Computed values

PBEsol on rescaled r2SCAN geometries predicts that interstitial O paired with Cu substituting for Mo in Mo (space group Im3̄m, no. 229) (supercell with 108 lattice sites) (remark: not checked against measurements; the interaction reaches far, so further shells and periodic images may matter) has a binding energy Eb in the most energetically favorable arrangement identified (positive values indicate attraction) of 1.009 eV.
RPBE on rescaled r2SCAN geometries predicts that the H-O pair (interstitial H and interstitial O) in Ru (space group P63/mmc) (96-site supercell) (remark: not checked against measurements) has a binding energy Eb in the most energetically favorable arrangement identified (positive values indicate attraction) of -0.002 eV.